Q: What does B2GP-PLYP-D3(BJ)//ωB97X-D3(BJ) give for the dissociation of an isolated Hf(GeH₃)Cl₃ molecule into Hf(GeH₃)Cl₂ and Cl⁻ upon capture of a free electron (remark: not checked against measurements)?
A: The minimum energy thermochemically required for the reaction at 0 K is 1.95 eV.

Task: estimate the ωB97M-V//ωB97X-D3(BJ) result for the gas-phase dissociative electron attachment e⁻ + HfCl(NH3) → HfCl⁻ + NH3 (remark: not checked against measurements).
Answer: minimum energy thermochemically required for the reaction at 0 K 0.74 eV

Q: What does ωB97M-V//ωB97X-D3(BJ) give for neutral loss of CO on electron ionization of gaseous ZrCl₄(CO) (products: ZrCl₄⁺ + CO + 2 e⁻) (remark: not checked against measurements)?
A: The minimum energy thermochemically required for the reaction at 0 K is 11.52 eV.

Task: estimate the ωB97M-V//ωB97X-D3(BJ) result for the gas-phase ion-pair formation e⁻ + Mo(C2H4)(CO) → Mo(C2H4)⁻ + CO⁺ + e⁻ (remark: not checked against measurements; a ground state's spin is unsure; spin-contaminated).
Answer: minimum energy thermochemically required for the reaction at 0 K 14.75 eV

Q: What does B2GP-PLYP-D3(BJ)//ωB97X-D3(BJ) give for the gas-phase ion-pair formation e⁻ + Si(OtBu) → Si⁻ + OtBu⁺ (rearranged) + e⁻ (remark: not checked against measurements)?
A: The minimum energy thermochemically required for the reaction at 0 K is 9.20 eV.

Q: What does B2GP-PLYP-D3(BJ)//ωB97X-D3(BJ) give for the gas-phase dissociative electron attachment e⁻ + SiMe(vinyl) → SiMe + C2H3⁻ (remark: not checked against measurements)?
A: The minimum energy thermochemically required for the reaction at 0 K is 3.03 eV.

Task: estimate the PBE0-D3(BJ)//ωB97X-D3(BJ) result for the gas-phase ion-pair formation e⁻ + TaF5(NMe3) → TaF5⁻ + NMe3⁺ + e⁻ (remark: not checked against measurements).
Answer: minimum energy thermochemically required for the reaction at 0 K 7.79 eV

Q: What does ωB97M-V//ωB97X-D3(BJ) give for the dissociation of an isolated WO₂F molecule into WOF and O⁻ upon capture of a free electron (remark: not checked against measurements)?
A: The minimum energy thermochemically required for the reaction at 0 K is 5.56 eV.

Task: estimate the r2SCAN-D4//ωB97X-D3(BJ) result for the gas-phase ion-pair dissociation e⁻ + SiH₂F₂ → SiHF₂⁺ + H⁻ + e⁻ (remark: not checked against measurements).
Answer: minimum energy thermochemically required for the reaction at 0 K 11.73 eV

Task: estimate the B2GP-PLYP-D3(BJ)//ωB97X-D3(BJ) result for neutral loss of NiPr₂ on electron ionization of gaseous SiH₃(NiPr₂) (products: SiH₃⁺ + NiPr₂ + 2 e⁻) (remark: not checked against measurements).
Answer: minimum energy thermochemically required for the reaction at 0 K 11.75 eV

Q: What does ωB97M-V//ωB97X-D3(BJ) give for the gas-phase dissociative ionization e⁻ + EtSH → CH3CHSH⁺ + H + 2 e⁻ (parent molecule: ethanethiol) (remark: not checked against measurements)?
A: The minimum energy thermochemically required for the reaction at 0 K is 10.80 eV.

Task: estimate the PBE0-D3(BJ)//ωB97X-D3(BJ) result for the gas-phase dissociative electron attachment e⁻ + CH2F2 → CHF2⁻ + H (remark: not checked against measurements).
Answer: minimum energy thermochemically required for the reaction at 0 K 3.64 eV

Task: estimate the PBE0-D3(BJ)//ωB97X-D3(BJ) result for the gas-phase ion-pair dissociation e⁻ + TeO₂Cl₂ → TeOCl₂⁺ + O⁻ + e⁻ (remark: not checked against measurements).
Answer: minimum energy thermochemically required for the reaction at 0 K 10.70 eV

Q: What does ωB97M-V//ωB97X-D3(BJ) give for the dissociation of an isolated AsH₂(SH) molecule into AsH(SH) and H⁻ upon capture of a free electron (remark: not checked against measurements)?
A: The minimum energy thermochemically required for the reaction at 0 K is 2.10 eV.

Task: estimate the PBE0-D3(BJ)//ωB97X-D3(BJ) result for the dissociation of an isolated MgH₂ molecule into MgH and H⁻ upon capture of a free electron (remark: not checked against measurements).
Answer: minimum energy thermochemically required for the reaction at 0 K 2.20 eV

Q: What does B2GP-PLYP-D3(BJ)//ωB97X-D3(BJ) give for the gas-phase EI fragmentation pathway ReO₂ + e⁻ → ReO + O⁺ + 2e⁻ (remark: not checked against measurements; a ground state's spin is unsure; lacks the spin-orbit correction)?
A: The minimum energy thermochemically required for the reaction at 0 K is 20.63 eV.

Task: estimate the CCSD(T)//ωB97X-D3(BJ) result for the gas-phase dissociative ionization e⁻ + OiPr → Me2CO⁺ + H + 2 e⁻ (parent molecule: isopropoxyl radical) (remark: not checked against measurements).
Answer: minimum energy thermochemically required for the reaction at 0 K 10.10 eV

Task: estimate the ωB97M-V//ωB97X-D3(BJ) result for the electron-induced dipolar dissociation of gaseous RhOI₂ into O⁻ and rearranged RhI₂⁺ (remark: not checked against measurements; unsure, as CCSD(T) disagrees).
Answer: minimum energy thermochemically required for the reaction at 0 K 10.43 eV

Task: estimate the r2SCAN-D4//ωB97X-D3(BJ) result for the gas-phase ion-pair formation e⁻ + SiMe2(OH)2 → SiMe2(OH)⁺ + OH⁻ + e⁻ (remark: not checked against measurements).
Answer: minimum energy thermochemically required for the reaction at 0 K 10.15 eV

Task: estimate the PBE0-D3(BJ)//ωB97X-D3(BJ) result for the gas-phase ion-pair formation e⁻ + Si(OH)2(OEt)2 → Si(OH)2(OEt)⁺ + OEt⁻ + e⁻ (remark: not checked against measurements).
Answer: minimum energy thermochemically required for the reaction at 0 K 9.97 eV

Q: What does CCSD(T)//ωB97X-D3(BJ) give for the dissociation of an isolated SnCl₃(NH₂) molecule into SnCl₂(NH₂) and Cl⁻ upon capture of a free electron (remark: not checked against measurements)?
A: The minimum energy thermochemically required for the reaction at 0 K is 0.11 eV.

Task: estimate the ωB97M-V//ωB97X-D3(BJ) result for the gas-phase ion-pair formation e⁻ + Sb(iPr)Cl2 → Sb(iPr)Cl⁺ + Cl⁻ + e⁻ (remark: not checked against measurements).
Answer: minimum energy thermochemically required for the reaction at 0 K 7.57 eV

Q: What does PBE0-D3(BJ)//ωB97X-D3(BJ) give for the gas-phase dissociative ionization e⁻ + SnMe3(OSiH3) → SnMe2(OSiH3)⁺ + CH3 + 2 e⁻ (remark: not checked against measurements)?
A: The minimum energy thermochemically required for the reaction at 0 K is 9.55 eV.

Task: estimate the B2GP-PLYP-D3(BJ)//ωB97X-D3(BJ) result for the gas-phase dissociative ionization e⁻ + Rh(NMe2)2 → Rh(NMe2) + NMe2⁺ + 2 e⁻ (remark: not checked against measurements; a ground state's spin is unsure; the ion is taken intact, though it has a lower isomer).
Answer: minimum energy thermochemically required for the reaction at 0 K 11.70 eV

Task: estimate the r2SCAN-D4//ωB97X-D3(BJ) result for the gas-phase dissociative electron attachment e⁻ + AlMe2(tBu) → AlMe2⁻ + tBu (remark: not checked against measurements).
Answer: minimum energy thermochemically required for the reaction at 0 K 1.88 eV

Task: estimate the CCSD(T)//ωB97X-D3(BJ) result for the gas-phase EI fragmentation pathway SiClBr₂I + e⁻ → SiClBrI + Br⁺ + 2e⁻ (remark: not checked against measurements).
Answer: minimum energy thermochemically required for the reaction at 0 K 15.40 eV

Task: estimate the ωB97M-V//ωB97X-D3(BJ) result for the gas-phase electron-impact dissociative ionization e + MoOI₂ → MoI₂⁺ + O + 2e (remark: not checked against measurements).
Answer: minimum energy thermochemically required for the reaction at 0 K 14.75 eV

Q: What does CCSD(T)//ωB97X-D3(BJ) give for the gas-phase dissociative ionization e⁻ + CoMe2 → CoMe⁺ + CH3 + 2 e⁻ (remark: not checked against measurements)?
A: The minimum energy thermochemically required for the reaction at 0 K is 9.73 eV.

Task: estimate the B2GP-PLYP-D3(BJ)//ωB97X-D3(BJ) result for the gas-phase dissociative electron attachment e⁻ + AlMe2(SMe) → AlMe2⁻ + SMe (remark: not checked against measurements).
Answer: minimum energy thermochemically required for the reaction at 0 K 3.10 eV

Q: What does CCSD(T)//ωB97X-D3(BJ) give for the gas-phase ion-pair formation e⁻ + BMeI → BMe⁺ + I⁻ + e⁻ (remark: not checked against measurements)?
A: The minimum energy thermochemically required for the reaction at 0 K is 8.23 eV.

Q: What does PBE0-D3(BJ)//ωB97X-D3(BJ) give for the gas-phase dissociative electron attachment e⁻ + nPrSH → CH2CH2SH⁻ (as loosely held pieces) + CH3 (parent molecule: 1-propanethiol) (remark: not checked against measurements)?
A: The minimum energy thermochemically required for the reaction at 0 K is 1.86 eV.

Task: estimate the B2GP-PLYP-D3(BJ)//ωB97X-D3(BJ) result for the gas-phase dissociative ionization e⁻ + MoO2Et → MoO2⁺ + C2H5 + 2 e⁻ (remark: not checked against measurements; spin-contaminated).
Answer: minimum energy thermochemically required for the reaction at 0 K 11.73 eV